Computed values

SnGe2Si21 (Cmm2) by DFT-LDA (remark: doubtful: it includes the strain energy of another functional's geometry) -> energy of mixing from GeSi7 and SnSi7 in the Cmm2 structure 1.744 meV/atom